Calculations on Zn8S6SeTe (Cm) with SCAN yield a calculated energy band gap of 1.39 eV.
Calculations on the (110) surface of rock-salt ScN (Fm-3m) (7.9 Å film) with DFT-PBE yield an electronic DOS in a window of about ±0.2 eV centered on the Fermi energy of 0.113 states/eV per atom.
Calculations on Al2CTe (R3m) with DFT-PBEsol yield an incompressibility of 66 GPa.
Calculations on a neutral missing Ge atom in GeSi2O6 (C2) (36-atom simulation cell) with r²SCAN+rVV10 yield a calculated largest energy gap near the Fermi level of 3.279 eV and a calculated E_gap (HOMO-LUMO) of 1.409 eV.
With DFT-PBE, we obtain for ZrSnHf2Si2O12 (C2) (remark: doubtful: it includes the strain energy of another functional's geometry) a ΔE_mix vs. P2 SnHfSiO6 and P2 ZrHfSiO6 of -0.954 meV/atom.
Calculations on Al4Ga2As3I3 (Cm) with rVV10 yield a ρ of 4.021 g/cm3, a nearest-neighbor distance averaged over all atoms of 2.559 Å, an a-axis lattice constant of 16.23 Å, a lattice constant b of 4.058 Å, a length of lattice vector c of 11.17 Å and an angle β between the conventional lattice vectors a and c of 106.8 deg.
Calculations on GaAl3As2SbP (Pm) with DFT-PBEsol yield a calculated largest energy gap near the Fermi level of 0.555 eV and a calculated E_gap (HOMO-LUMO) of 0.555 eV.
With MACE-MPA-0 (machine-learned potential), we obtain for Co3Pt2Ni3 (Pmmm) an incompressibility of 214 GPa.
With PET-OMat-S (machine-learned potential), we obtain for a neutral I-on-Br antisite in Cs2IBr (I4/mmm) (-0.8% biaxial (001) strain, 32-atom supercell, elemental reference states) a defect formation enthalpy ΔH_f of 0.52 eV.
With SCAN, we obtain for Sn incorporated on the Ta sublattice in HfTaNb2C4 (P4/mmm) (1 out of 4) an electronic DOS in a window of about ±0.4 eV centered on the Fermi energy of 0.297 states/eV per atom.
Calculations on the (010) facet of GaAl2As3 (Imm2) (film 12.1 angstroms in thickness) with PBE+D4 yield a CBM depth below vacuum of 3.95 eV.
Calculations on the (010) facet of YScInN3 (Imm2) (film 4.7 angstroms in thickness) with DFT-PBE yield a nearest-neighbor distance averaged over all atoms of 2.259 Å, a slab thickness between the outermost nuclei of 2.611 Å and a closest atom–atom distance of 2.158 Å.
With MS2, we obtain for iron monosulfide (P4/nmm) an electronic DOS in a window of about ±0.2 eV centered on the Fermi energy of 0.501 states/eV per atom and a ⟨v_F⟩ of 3.367 10⁵ m/s.
Calculations on In2GaTe3 (P-3m1) with DFT-PBE yield an incompressibility of 39 GPa.
With DFT-PBEsol, we obtain for the (010) surface of In2GaP2As (Imm2) (6.1 Å film) a VBM depth below vacuum of 4.90 eV.
Calculations on the (11-20) facet of LiFeSSe (P3m1) (film 7.0 angstroms in thickness) with DFT-r2SCAN (remark: doubtful) yield a specific surface energy of 0.04 J m⁻².